Compound	System	Theory	Remark	Dissociation energy D_0 [eV]
gas-phase dissociation InH2Ph⁻ → InH2 + Ph⁻	-	ωB97M-V//ωB97X-D3(BJ)	not checked against measurements	2.73
gas-phase dissociation Cr(acac)2⁻ → Cr(acac)⁻ + acac	acac: acetylacetonato	ωB97M-V//ωB97X-D3(BJ)	not checked against measurements; spin-contaminated	5.03
anion dissociation (ZrH₂Cl⁻ → ZrH₂⁻ + Cl, gas phase)	-	ωB97M-V//ωB97X-D3(BJ)	not checked against measurements; a ground state's spin is unsure	5.71
gas-phase dissociation Hf(MeCp)Me(OMe)⁺ → Hf(MeCp)(OMe) + CH3⁺	-	ωB97M-V//ωB97X-D3(BJ)	not checked against measurements; spin-contaminated	7.10
gas-phase reaction Pt(CO)⁺ → Pt + CO⁺	-	ωB97M-V//ωB97X-D3(BJ)	not checked against measurements; includes a large, rough spin-orbit shift; unsure, as CCSD(T) disagrees; a ground state's spin is unsure	7.86
gas-phase dissociation AlMe3⁻ → AlMe2 + CH3⁻	-	ωB97M-V//ωB97X-D3(BJ)	not checked against measurements; the ion is at best metastable	3.39
the gas-phase dissociation CF3OCF=CF2⁺ → CF3OCCF2⁺ + F	parent molecule: perfluoro(methyl vinyl ether)	ωB97M-V//ωB97X-D3(BJ)	not checked against measurements	4.73
the gas-phase dissociation MoCl3(NCMe)⁺ → MoCl2(NCMe)⁺ (rearranged) + Cl	NCMe: acetonitrile	ωB97M-V//ωB97X-D3(BJ)	not checked against measurements	3.47